Formula & Space group & Method & Remark & Energy of mixing from Li2O and K2O in the Fm-3m structure [meV/atom] \\
\hline
cubic ordered K$_{1.25}$Li$_{0.75}$O & P$\bar{4}$3m, cubic & DFT-PBEsol & doubtful: the cell and its end members may not have kept one structure & 307.5 \\